DFT results

r2SCAN on r2SCAN+rVV10 geometries predicts that a surface Rh atom (bonded to 9 Rh, and to N of the adsorbate; 0.3 Å above the adsorbate-free surface's top heavy atom; one of 3 alike) beside intact adsorbed ZrCp(NMe2)3 on pristine rhodium (111) substrate (adsorbate coverage of 1.01 per nm²) has a ground-state q$_{Bader}$(Rh) of 0.00 e and a QTAIM charge of Rh in the presence of the core hole, including the hole's charge of -0.09 e.